Calculated properties

compound	symmetry	case	method	remark	result
cubic LaYPdZn	F-43m, #216	-	DFT-HSE06	-	calculated bandgap energy 0.0 eV
CdZn3Te4	R3m	+4.5% uniaxial strain along [11-20]	DFT-PBEsol	doubtful	relative permittivity εr (electronic contribution, averaged over directions) 9.285; direction-averaged n(0) 3.047
monoclinic Cd2SbAsS4Br2	Cm, #8	-	DFT-PBEsol	-	average volume per atom 23 Å^3/atom
tetragonal LaPdZnGe2	I-4m2, #119	(110) plane strained biaxially by +1%	PET-MAD-S 1.6 (machine-learned potential)	-	lowest q = 0 optical phonon frequency ν_opt (minus sign if imaginary) 31.12 1/cm
orthorhombic In2Ga2NSb3	Pmm2, #25	-	PET-OMat-S (machine-learned potential)	-	formation energy per atom 0.1 eV per atom
GeSiO4	Cmmm	-	vdW-DF	-	lowest q = 0 optical phonon frequency ν_opt (minus sign if imaginary) 150.1 1/cm
RaSe	Fm-3m	on the lattice of RaTe	DFT-r2SCAN	-	calculated bandgap energy 2.4 eV
Cu6AuAl	P-6m2	-	DFT-HSE06	doubtful	N(E) within ~0.2 eV of EF 0.170 states/eV per atom
orthorhombic RbNa2AgO2	Pnnm, #58	-	DFT-PBEsol	-	lowest q = 0 optical phonon frequency ν_opt (minus sign if imaginary) 42.92 1/cm; relative permittivity εr (electronic contribution, averaged over directions) 3.706; direction-averaged n(0) 1.925
tetragonal LaRu2AsP	I4mm, #107	-	DFT-r2SCAN	-	N(E) within ~0.2 eV of EF 0.516 states/eV per atom; orientationally averaged unscreened plasma frequency 4.205 eV; basal-plane Drude plasma energy ħω_p 3.635 eV; ħω_p,c 5.159 eV; mean ρ0 × λ over crystal directions 14.48 10⁻¹⁶ Ω m²; (ρλ)_ab 20.19 10⁻¹⁶ Ω m²
orthorhombic In2Ga3BAs6	Pmm2, #25	-	DFT-r2SCAN	-	hole conductivity effective mass (directional harmonic mean) 0.095 m_e
monoclinic Cd2HgAsI3	Pm, #6	-	BEEF-vdW	-	CBM effective mass 0.15 m_e
Sc4BSe3	Cmmm	-	DFT-PBEsol	-	formation energy per atom -1.4 eV per atom
tetragonal NaInS2	I-42d, #122	-	DFT-r2SCAN	-	CBM effective mass 0.30 m_e
tetragonal LaNbO4	I41/a, #88	ε = +3% along [001], all other strain components zero	DFT-r2SCAN	-	average nearest-neighbor distance ⟨dNN⟩ 1.976 Å; shortest center-to-vertex distance in the O coordination polyhedron 1.869 Å; maximum distance from O to its first-shell neighbors 1.869 Å
tetragonal Cd2STe	P-4m2, #115	-	TASK	-	calculated bandgap energy 1.8 eV
trigonal TaVCSi	P-3m1, #164	-	PET-OMAD-S (machine-learned potential)	-	shear modulus (VRH average) 111.9 GPa; VRH-averaged elastic modulus E 284.4 GPa; elastic modulus C11 310.8 GPa; elastic modulus C12 120.5 GPa; elastic modulus C13 173.3 GPa; elastic modulus C33 310.9 GPa
tetragonal Mo3In	P4/mmm, #123	-	DFT (LDA)	-	average volume per atom 16 Å^3/atom
GeMo3C3Sn	Amm2	-	DFT-r2SCAN	without LO-TO splitting	top zone-centre optical mode 705 1/cm
orthorhombic Ca2ZnO3	Cmc21, #36	-	DFT-PBEsol	without LO-TO splitting	top zone-centre optical mode 534 1/cm
Sr2SSe	R3m	-	BLYP	-	average volume per atom 31 Å^3/atom
orthorhombic Ta5V	Cmmm, #65	-	SevenNet-l3i5 (machine-learned potential)	-	shear modulus (VRH average) 20.69 GPa; VRH-averaged elastic modulus E 59.96 GPa; ν_VRH 0.449; aggregate compressional wave velocity VP 3.865 km/s; S-wave velocity of the polycrystalline material 1.173 km/s; Debye temperature ΘD from the average sound velocity 153.0 K
monoclinic Sn2GeSi5	Pm, #6	-	PET-MAD-S 1.6 (machine-learned potential)	-	Debye temperature ΘD from the average sound velocity 362.5 K
trigonal Cd2ZnS2Te	P3m1, #156	-	DFT-r2SCAN	-	a 4.181 Å; unit-cell parameter c 10.46 Å; theoretical density 5.051 g/cm³; average nearest-neighbor distance ⟨dNN⟩ 2.532 Å